First-principles data

Within r2SCAN, LaFeGe3 in I4mm is found to have a site magnetic moment (max.) of 1.71 μ_B, a μ$_{0M}$ of 0.14 T, a Fermi-level spin polarization magnitude of 6 % and a ferromagnetic stabilization energy relative to the lowest competing magnetic order of 47 meV per magnetic atom.